Calculated properties

When Ga substituting for Ge (site 2 of 2) in SrGe3 (space group I4/mmm) (1 in 24) is calculated with HSE06, the electronic DOS in a window of about ±0.4 eV centered on the Fermi energy is 0.332 states/eV per atom.

We ran HSE06 on tetragonal DyFeSi (space group P4/nmm, #129) and found that its electronic DOS in a window of about ±0.4 eV centered on the Fermi energy is 0.990 states/eV per atom, its spin polarization around the Fermi energy is -75.95 % and its largest atomic spin magnetic moment is 4.748 μ_B.

We ran r²SCAN on a neutral Ce vacancy in CeRu2P2 (space group I4/mmm) (25-atom cell) and found that its electronic DOS in a window of about ±0.4 eV centered on the Fermi energy is 0.703 states/eV per atom, its spin polarization around the Fermi energy is 39.05 %, its total magnetic moment per cell is 2.941 μ_B and its largest atomic spin magnetic moment is 0.725 μ_B.

When a neutral oxygen interstitial defect in rhombohedral Mg4AuSn (space group R-3m, #166) (24-atom simulation cell) is calculated with rMS-RPBEl, the electronic DOS in a window of about ±0.4 eV centered on the Fermi energy is 0.374 states/eV per atom.

We ran HSE06 on platinum at the nickel position in cubic Ir7Ni (space group Fm-3m, #225) (1 of 4 replaced) and found that its electronic DOS in a window of about ±0.4 eV centered on the Fermi energy is 0.638 states/eV per atom and its spin polarization around the Fermi energy is -7.87 %.

We ran PBEsol on monoclinic Au9Cu8Ag (space group C2/m, #12) (closely spaced impurity pair) and found that its electronic DOS in a window of about ±0.4 eV centered on the Fermi energy is 0.311 states/eV per atom and its energy change ΔE on forming the pair from isolated defects is 0.102 eV.

When monoclinic ZrReSe4 (space group C2/m, #12) is calculated with r²SCAN+rVV10, the electronic DOS in a window of about ±0.4 eV centered on the Fermi energy is 0.450 states/eV per atom.

We ran LDA on monoclinic SrMgCu2P2 (space group C2/m, #12) and found that its electronic DOS in a window of about ±0.4 eV centered on the Fermi energy is 0.100 states/eV per atom.

We ran PBEsol on monoclinic Co3Ga2SnGe (space group C2/c, #15) (remark: doubtful: it relaxed to a cell whose proportions differ from the given one's by over 8%) and found that its electronic DOS in a window of about ±0.4 eV centered on the Fermi energy is 0.602 states/eV per atom, its spin polarization around the Fermi energy is -2.45 %, its largest atomic spin magnetic moment is 0.379 μ_B and its ΔE_mix vs. Immm Co3Ga2Ge2 and Immm Co3Ga2Sn2 is 19.46 meV/atom.

We ran optB88-vdW on triclinic AgIn6Au5Sn3 (space group P1, #1) and found that its electronic DOS in a window of about ±0.4 eV centered on the Fermi energy is 0.351 states/eV per atom.

We ran PBEsol on sodium at the calcium position in cubic Ca6VO8 (space group Fm-3m, #225) (1 of 12 replaced) (remark: doubtful: the average over energy may be far from the value at the Fermi level itself, and can even change the other way) and found that its electronic DOS in a window of about ±0.4 eV centered on the Fermi energy is 0.278 states/eV per atom and its spin polarization around the Fermi energy is 72.14 %.

When monoclinic Sc3Hf9Al23Ga (space group Cm, #8) is calculated with HSE06, the electronic DOS in a window of about ±0.4 eV centered on the Fermi energy is 0.275 states/eV per atom.

When potassium at the strontium position in orthorhombic Sr2Ag3AlSn4 (space group C222, #21) (1 of 6 replaced) is calculated with r²SCAN, the electronic DOS in a window of about ±0.4 eV centered on the Fermi energy is 0.258 states/eV per atom.

When Pb substituting for In (11-fold site) in BaAu4In6 (space group P-6m2) (1 in 18) is calculated with HSE06 (remark: doubtful), the electronic DOS in a window of about ±0.4 eV centered on the Fermi energy is 0.350 states/eV per atom.

We ran optB88-vdW on orthorhombic MoSi3C4 (space group Pmm2, #25) and found that its electronic DOS in a window of about ±0.4 eV centered on the Fermi energy is 0.301 states/eV per atom.

We ran PBEsol on cubic Li3SrNb4O12 (space group Im-3, #204) and found that its electronic DOS in a window of about ±0.4 eV centered on the Fermi energy is 0.144 states/eV per atom.

When Br substituting for S in Pt2SSeTe2 (space group P-3m1) (1 in 6) is calculated with LDA, the electronic DOS in a window of about ±0.4 eV centered on the Fermi energy is 0.421 states/eV per atom.

We ran OFR2 on monoclinic Ba2ScP2 (space group C2/c, #15) and found that its electronic DOS in a window of about ±0.4 eV centered on the Fermi energy is 0.617 states/eV per atom.

When zinc at the palladium position in hexagonal CoPdNi2 (space group P-6m2, #187) (1 of 9 replaced) is calculated with r²SCAN+rVV10, the electronic DOS in a window of about ±0.4 eV centered on the Fermi energy is 1.016 states/eV per atom, the spin polarization around the Fermi energy is -68.72 % and the largest atomic spin magnetic moment is 2.094 μ_B.

We ran HSE06 on arsenic at the palladium position in A15 V3Pd (with 25% arsenic) and found that its electronic DOS in a window of about ±0.4 eV centered on the Fermi energy is 0.597 states/eV per atom.

When a neutral vacant oxygen site in cubic Ba4Cu3O6Se (space group Im-3m, #229) (28-atom simulation cell) is calculated with r²SCAN, the electronic DOS in a window of about ±0.4 eV centered on the Fermi energy is 0.206 states/eV per atom.

We ran HSE06 on Pb substituting for Cu in Cu2Al3 (space group P-3m1) (1 in 12) and found that its electronic DOS in a window of about ±0.4 eV centered on the Fermi energy is 0.237 states/eV per atom.

When neutral indium on the silver site in orthorhombic Au3Ag2In (space group Pmmn, #59) (24-atom simulation cell) is calculated with PBEsol, the electronic DOS in a window of about ±0.4 eV centered on the Fermi energy is 0.295 states/eV per atom.

We ran PBEsol on orthorhombic CoAg3Al4 (space group C222, #21) and found that its electronic DOS in a window of about ±0.4 eV centered on the Fermi energy is 0.385 states/eV per atom.